| Compound | Symmetry | Case | Theory | E_surf [J/m2] |
|---|---|---|---|---|
| (11-1) WSi2O6 surface | C2/c, no. 15 | terminated by O over Si | r²SCAN+U | 0.95 |
| Ru-Al-Sn compound Ru2AlSn | Fm-3m, no. 225 | (100) surface, terminated by a half-occupied layer of Ru over AlSn | DFT (r2SCAN) | 2.51 |
| cesium yttrium bromide Cs3Y2Br9 | R-3c, no. 167 | (11-20) surface, terminated by 2 Br over 2 Cs | r²SCAN+rVV10 | 0.18 |
| (100) C6H12N2NiO6 surface | P2_1, no. 4 | terminated by H (out of CH2) over a half-occupied layer of H, OH (out of COH), C (out of COH), a half-occupied layer of H, CH (out of CH2), C, H and N | r²SCAN+U+rVV10 | 0.22 |